1. TiN(111) with a mixed O/OH termination (O:OH = 2:1) filling all sites of the next N layer, N atom (in C5H9N2, which has no bond to the surface; bonded to 3 C; one of 2 alike) of reacted 1,3-dimethylimidazol-2-ylidene (turned into C5H9N2 (with H from the slab, with no bond to the surface)), adsorbed at a surface density of 1.08 × 10¹⁴ per cm²: r2SCAN ΔSCF on r2SCAN+rVV10 geometries (remark: not checked against measurements; an idealized termination; other products may be lower) initial-state part of the N 1s shift (relative to N bonded to 3 C in gaseous IMe, after adding the adsorbate-free surface's work function) 2.67 eV
2. third transition state in the aqueous cleavage of the Si-O bond of Si(OH)F2-OSiH3 (a cluster model of SiO2) by water (helped by NH4⁺), 3 further explicit waters, etchant at 1 mol/L, associative path; at this point: H transfer: ωB97M-V/SMD//B3LYP-D4 WBI of the Si–O bond to the leaving group 0.42, intrinsic atomic orbital (IAO) charge on the Si center 1.97 e, q_IAO(leaving O) -0.90 e
3. amorphous In-Ga-O with In:Ga = 3:1, O atom (neighbours In at 2.01 Å (which has 4 O), In at 2.13 Å (6 O), In at 2.23 Å (6 O); 2.6 Å from the defect) at an O vacancy (charge +1; the missing O was bonded to 4 In; nearest metals In at 2.2 Å, In at 2.3 Å, In at 2.3 Å, In at 2.4 Å and In at 3.6 Å): HSE06 on r2SCAN geometries (remark: a learned potential made the glass; it may ionize in a larger cell; this form is never the stable one in HSE06) s-orbital spin population in the atom's PAW sphere 0.005 electrons, l = 1 projected spin population in the atom's PAW augmentation sphere 0.032 electrons
4. NH₂/NH-terminated β-Si₃N₄(0001) (6.0 NH₂ nm⁻², 6.0 NH nm⁻²), reaction N-H* + SiH2I2 → N-SiH2I* + HI (first ligand exchange), in-plane supercell area 1.50 nm²: transition-state theory on rev-vdW-DF2//r2SCAN+rVV10 (remark: r2SCAN+rVV10 missed its lab check on barriers; the products lie above the transition state) log₁₀ of the first-order rate constant for reaction from the adsorbed state, in s⁻¹, at 300 °C 10.6, log₁₀ of the first-order rate constant for reaction from the adsorbed state, in s⁻¹, at 400 °C 10.9
5. the gas-phase dissociation SiCl3⁻ → SiCl2⁻ + Cl: ωB97M-V//ωB97X-D3(BJ) (remark: not checked against measurements) dissociation energy D_0 4.65 eV
6. zinc-blende GaAs in No. 216, nickel incorporated on the gallium sublattice, charge state -1, 2 unpaired electrons: PBEsol (remark: its small supercell probably lowers the symmetry; from a small supercell, whose images affect the defect strongly; sensitive to a small gap between the defect's levels) on-site spring constant k_min of nickel in the most compliant direction 8.6 eV/Å², on-site IFC of Ni (intermediate axis) 8.6 eV/Å², on-site force constant of Ni along the stiffest direction 10.3 eV/Å²
7. Mg-Ti co-doped wurtzite AlN with 4.17% Mg and 4.17% Ti on the cation sites, zero pressure, single Al₄₄Mg₂Ti₂N₄₈ SQS realization, lowest switching path found with all atoms free to move independently, 48 f.u.: HSE06 on r2SCAN+rVV10 geometries (remark: not checked against measurements) energy barrier for polarization reversal 85.1 meV per formula unit
8. amorphous Ga-Zn oxide (Ga:Zn = 1:5), O atom (neighbours Ga at 1.91 Å (which has 4 O), Zn at 1.92 Å (4 O), Zn at 1.97 Å (3 O), Zn at 2.06 Å (3 O); 2.77 Å from the defect) at an O vacancy (charge 0; the missing O was bonded to 4 Zn; nearest metals Zn at 1.6 Å, Zn at 1.7 Å, Zn at 1.7 Å, Zn at 1.9 Å and Zn at 3.7 Å): r2SCAN ΔSCF (remark: not checked against measurements; a learned potential made the glass) XPS chemical shift ΔEb of the O 1s level relative to its mean in the defect-free film 0.34 eV
9. pristine ruthenium (0001) substrate, surface Ru atom (bonded to 9 Ru, and to Si of the adsorbate; level with the adsorbate-free surface's top heavy atom) beside reacted SiMe2Cl2 (split into C2H6ClSi (on Ru) and Cl (on Ru)), adsorbed at a surface density of 0.99 × 10¹⁴ per cm²: r2SCAN+rVV10 (remark: other products may be lower) shortest Ru–Ru bond length 2.59 Å, d_max(Ru–Ru) 2.73 Å, ruthenium–silicon bond distance to the adsorbate 2.34 Å
10. Rh in Fm-3m, free-standing 2.29 nm thick (110) film, 17 atomic layers: PBEsol on rescaled r2SCAN geometries (remark: this method missed its lab check on elements' work functions) workfunction ϕ 4.70 eV
11. the gas-phase reaction SiH3(NEtMe) → SiH4 + MeN=CHMe: CCSD(T)//PBE0-D3(BJ) (remark: not checked against measurements) enthalpy of activation at 298 K (one step) 306.2 kJ/mol
12. amorphous MoO₃ with 4.1 × 10¹⁴ OH/cm² (model of Mo native oxide), reaction O-H* + hexyne → O-(hexyne·H)* (hexyne = 3-hexyne), in-plane cell area 1.46 nm²: r2SCAN+rVV10 (remark: this method missed its lab check on barriers; one patch of a glass that a learned potential made) activation energy Ea referenced to the adsorbed state 0.76 eV, ETS − E(separated reactants) 0.16 eV
13. amorphous HfO2 with 6.7 OH per nm², reaction C3H7Cl2Si* + H* → C3H8 + Cl2Si* at a full inhibitor layer of trichloro(propyl)silane (bound by Si(nPr)Cl3 + H* → SiC3H7Cl2* + HCl; 2.5 per nm²), 1.19 nm² cell: r2SCAN+rVV10 (remark: this method missed its lab check on layers' densities and losses; one patch of a glass that a learned potential made) reaction energy ΔE, products in the adsorbed state 0.14 eV, energy change of reaction, with the gaseous product released from the surface 0.56 eV, byproduct desorption energy, E_des 0.41 eV
14. a-In–Ga–Zn–O with cation ratio In:Ga:Zn = 2:1:2, O atom (bonded to 2 In and 1 Ga; 3.29 Å from the defect) at an O vacancy holding one H (charge -1; as H on metal; the missing O was bonded to 2 In, 1 Ga and 1 Zn; nearest metals Zn at 1.9 Å, In at 2.0 Å, In at 2.5 Å, Ga at 2.6 Å and Zn at 3.2 Å): HSE06 on r2SCAN geometries (remark: such values missed their lab check; a learned potential made the glass; metals trap two of the electrons, and in HSE06 such forms are almost never as stable as charge +1) C_Q(¹⁷O) 4.54 MHz
15. tetragonal Ca₂SnGe₂ in No. 127, after r2SCAN structural relaxation: PBEsol + Boltzmann transport with a constant mean free path (remark: the same calculation in r2SCAN missed its lab check) normal Hall coefficient at 295 K (low field along a, negative for n-type conduction) -0.311 ×10⁻¹⁰ m³/C, ordinary part of the weak-field Hall coefficient at 295 K for H//c (RH < 0 if electron-like) 7.79 ×10⁻¹⁰ m³/C, direction-averaged initial slope dρ_H/dB of the ordinary Hall resistivity at 295 K (negative if electron-like) 2.39 ×10⁻¹⁰ m³/C
16. gas-phase electron-impact dissociative ionization e + AsHF₂ → AsHF⁺ + F + 2e: ωB97M-V//ωB97X-D3(BJ) (remark: not checked against measurements) Eth (thermochemical, 0 K) 13.79 eV
17. cuprite (Cu₂O), zinc interstitial: HSE06 (remark: the guest may have taken a host atom's site) nearest-neighbor Zn-O distance (charge state +2) 1.87 Å
18. gaseous (cyclopentadienyl)tris(dimethylamido)titanium (TiCp(NMe2)3), C atom (bonded to H, 2 C and Ti; one of 5 alike), isolated, in vacuum: HSE06 ΔSCF on r2SCAN+rVV10 geometries C 1s XPS binding energy on the vacuum scale with single-line experimental calibration 289.86 eV, ΔBE(C 1s) vs. gas-phase CH₄ (reference C bonded to 4 H) -0.98 eV
19. reaction [CoF₄(H₂O)₂]⁻(aq) ⇌ [CoF₄(OH)(H₂O)]²⁻(aq) + H⁺(aq): r2SCAN-D4/SMD//B3LYP-D4 with no outer waters and a literature proton hydration energy (remark: the same calculation in ωB97M-V/SMD missed its lab check; the method's mean absolute error on like measurements is 4.0 log units) ionisation constant pKa at 25 °C 11.9
20. diamond cubic Si in No. 227, boron interstitial, charge -1, C1 but nearly Cs symmetry, atom: the defect's B, with 4 Si as neighbours: r2SCAN Einstein frequency along the stiffest axis (all other atoms fixed) 754 cm⁻¹, Einstein wavenumber along the intermediate principal axis (all other atoms fixed) 506 cm⁻¹, Einstein wavenumber along the softest principal axis (all other atoms fixed) 425 cm⁻¹
21. cyclo[CH(O)CHCHCHCH] surface species on tungsten (110): rev-vdW-DF2 shortest O–W bond length between adsorbate and surface 2.10 Å, shortest C–W bond length between adsorbate and surface 2.13 Å, O–C bond length in the adsorbate 1.47 Å, r_max(C–C), adsorbate-internal bonds 1.53 Å
22. orthorhombic Au₃In in No. 59, with b the longer of the a and b axes: RPBE (remark: not checked against measurements) a-axis ρ₀λ figure of merit in the constant-mean-free-path approximation 8.36 ×10⁻¹⁶ Ω m², b-axis ρ₀λ figure of merit in the constant-mean-free-path approximation 9.49 ×10⁻¹⁶ Ω m², (ρ₀λ)_c, constant mean free path 11.7 ×10⁻¹⁶ Ω m², ρλ averaged over directions at constant λ 9.66 ×10⁻¹⁶ Ω m²
23. tetragonal P42/nmc Hf₀.₅Zr₀.₅O₂ with Si substituting 3.12% of the cations, σ = 0, single SQS configuration, Zr₁₆Hf₁₅SiO₆₄: HSE06 on r2SCAN+rVV10 geometries (remark: not checked against measurements) theoretical energy gap (counting any defect levels) 5.91 eV
24. additional gallium atom in the amorphous Al₂O₃ matrix, in charge state +1, mean value across supercells: PBEsol on r2SCAN geometries (remark: not checked against measurements; a learned potential made the glass; a lower path may be missing) Em (10 Å, from lowest-energy site) 3.58 eV
25. alpha-quartz SiO₂ in No. 154, arsenic–boron complex (As_{Si}–B_{Si}), +1 charge state, S = 1/2, symmetry close to C1: DD-PBE0 on HSE06 geometries (remark: HSE06, which gave the structure, may spread the hole too far) net unpaired spin on all arsenic atoms combined 0.00 electrons, net unpaired spin on all boron atoms combined -0.02 electrons, net unpaired spin on all oxygen atoms combined 1.03 electrons, net unpaired spin on all silicon atoms combined -0.01 electrons
26. In_B–V_N complex in free-standing monolayer h-BN: HSE06 (remark: the conduction band edge is a weakly bound state; such values missed their lab check) (+1/0) CTL below the CBM 4.12 eV, (0/-1) CTL below the CBM 2.21 eV
27. intermediate in the aqueous cleavage of the Si-H bond of SiH(SiH3)2-H (a cluster model of silicon) by two HF, 3 further explicit waters, etchant at 1 mol/L, its parts already together, associative path; at this point: adduct: B3LYP-D4/C-PCM Si–H_LG distance (LG: leaving group) 1.625 Å, Si–F bond distance (new bond) 1.855 Å, new bond–leaving group bond angle 179 deg
28. AlN(101̄0) surface terminated by one NH₂ per top-layer Al and one H per top-layer N, reaction N-AlEt2* + NH3 → N-AlEt(NH2)* + C2H6 (co-reactant's ligand exchange; following N-H* + AlEt3 → N-AlEt2* + C2H6; the grafted Al is bonded to one N and one NH2 of the surface), in-plane supercell area 0.93 nm²: r2SCAN+rVV10 (remark: not checked against measurements) adsorption energy prior to reaction, negative for binding -0.43 eV, energy change on going from the separated reactants to the separated products -0.70 eV, best-site reaction energy including product desorption, from separated reactants to separated products (best of the sites found) -1.29 eV, reaction energy from separated reactants to adsorbed products, before desorption -1.00 eV, E_des (product) 0.30 eV
29. e + SeH(NCO) → NCO + SeH+ + 2e (dissociative ionization, gas phase): PBE0-D3(BJ)//ωB97X-D3(BJ) (remark: not checked against measurements) Eth (thermochemical, 0 K) 12.30 eV
30. the gas-phase dissociative electron attachment e⁻ + BCl2(Me-amd) → BCl2 + Me-amd⁻, Me-amd: N,N'-dimethylacetamidinato: ωB97M-V//ωB97X-D3(BJ) (remark: not checked against measurements) Eth (thermochemical, 0 K) 3.73 eV
31. the gas-phase reaction ZnI2 + HF → ZnFI + HI: r2SCAN-D4//PBE0-D3(BJ) (remark: not checked against measurements; the saddle lies below the separated products; the barrier from the reactants' complex may be much higher) one-step enthalpic barrier at 298 K, measured from the isolated reactants 47.3 kJ/mol
32. Si DB (three Si back bonds) with the DB atom replaced by N near the Al₂O₃/Si(001) interface, 0.9 Å beneath the top (001) surface of Si in contact with Al₂O₃, interface 1: HSE06 (remark: one site in one model; this method missed its lab check) A_iso(29Si) of the atom with the highest spin population, q = -1 -267.0 MHz